Formula & Space group & Case & Functional & Remark & Result \\
\hline
gas-phase oxidative addition Rh(EtCp) + HF → RhH(EtCp)F & - & - & r2SCAN-D4//ωB97X-D3(BJ) & the same calculation in ωB97M-V missed its lab check on activation energies & enthalpic barrier at 298 K from infinitely separated reactants along the singlet reaction path -29.9 kJ/mol \\
zinc-blende GaSb & F-43m & N on Sb's site, neutral & PBEsol & - & d(N–Ga) for the 4 closest Ga atoms 2.10 Å \\
Mo at the coincidence interface of Ir(111) with N-terminated TiN(111) & - & one solute atom per 1.02 nm², matched at 16:13 surface cells, rotated by 13.9°, TiN strained by 0.8% and 0.8% & RPBE & not checked against measurements; an idealized interface, with no sites tried inside the TiN & ΔE_seg for the most stable segregation site, bulk Ir substitutional reference (negative = attractive) -0.47 eV \\
non-crystalline SiO2 bearing 4.1 fluorine atoms per nm² & - & etch step (*O)SiF3 + CH3F(g) → *OCH3 + SiF4(g) (CH3F breaking the last Si-O back bond; once the site has reacted with 2 HF), at the Si that starts bonded to F at 1.56, F at 1.57, F at 1.57 and O at 1.60 Å, whose 1.60 Å bond breaks, 1.45 nm² cell & transition-state theory on r2SCAN+rVV10 & this method missed its lab check on barriers; one patch of a glass that a learned potential made; one site of one small amorphous model; the surface is metastable, as it has a lower form & log10 of the elementary-step rate per free surface site in s⁻¹ from the gas at p = 1 Torr and T = 25 °C -38.9; log10 of the elementary-step rate per free surface site in s⁻¹ from the gas at p = 1 Torr and T = 250 °C -21.9; log10 of the elementary-step rate per free surface site in s⁻¹ from the gas at p = 1 Torr and T = 600 °C -12.5; log10 of the forward rate constant (s⁻¹) at 25 °C, starting from the adsorbed reactant -34.5; log10 of the forward rate constant (s⁻¹) at 250 °C, starting from the adsorbed reactant -15.4; log10 of the forward rate constant (s⁻¹) at 600 °C, starting from the adsorbed reactant -5.1 \\
β-Si3N4 & No. 176 & Ge atom occupying a Si lattice site complexed with a Ge atom occupying a Si lattice site (Ge_Si–Ge_Si), net spin 1 μB at charge -1 and 0 μB at charge -2, in a metastable form at charge -2 & r²SCAN & one charge is never the lowest (negative U); such values missed their lab check & FWHM at 0 K of the luminescence from hole capture by a centre of charge -2 0.63 eV \\
hexagonal Ru & No. 194 & defect pair of interstitial oxygen and off-center chlorine substituting for ruthenium, 96-site supercell, 2.18 Å apart, sharing no host neighbours, Cl beside 3 Ru, O beside 3 Ru & r²SCAN & not checked against measurements; may include binding to the vacancy beside Cl; the interaction reaches far, so further shells and periodic images may matter & pair binding energy (positive when binding is favorable) 1.428 eV \\
gas-phase dissociative ionization e⁻ + MgCp(NHtBu) → MgCp + NHtBu⁺ (rearranged) + 2 e⁻ & - & - & ωB97M-V//ωB97X-D3(BJ) & not checked against measurements & reaction threshold energy from thermochemistry at 0 K 8.31 eV \\
cubic Ge & No. 227 & C replacing Ge at the 90° Lomer dislocation, Burgers vector 1/2⟨110⟩, line along ⟨110⟩, glide plane (001), core structure: 5/7 ring, one defect per 16.1 Å of line & r²SCAN & the crystal between the cell's cores is strongly sheared & d_min(C–X) in bulk, X = any neighboring atom, charge state 0 2.10 Å; net charge on the carbon atom from Löwdin population analysis, for the bulk defect with total charge 0 -0.61 e; bulk defect relaxation volume (q = 0) -27.0 Å³ \\